Compound, Space group, Functional, Remark, Computed band gap [eV]
SrCa2F6, Immm, HSE06@PBE, -, 9.04
BaPbGe2, C2/m, r2SCAN, -, 0.00
scheelite-type O4RbTc, I4_1/a, HSE06, -, 4.91
CdZnO2, Pmn21, PBEsol, doubtful: the gap is so narrow that the bands may be crossed or inverted, 0.05